Simulation summary

r2SCAN + a wind-force scattering model run on Zr4Al3 [P6/mmm], jump of one host Zr atom into a neighboring Zr vacancy, 2.58 Å jump with fractional vector 0, 0, 0.48, from the 2e Zr site to an equivalent one (remark: this method missed its lab check; the scattering model may not suit this case; rough, as the atom's moment jumps along the path; rough, as its electronic state may switch along the path; not relaxed in its magnetic state; its sign is often wrong in transition metals) finished: electron-wind coefficient K = Z*_wind ρ for current along the jump (negative for a push along the electron flow) = 251 μΩ·cm